Crystal & Space group & Theory & Remark & Net moment [μB per atom] \\
\hline
Au$_2$CrInO$_4$ & C2/m & TM & not the ground state & 0.00 \\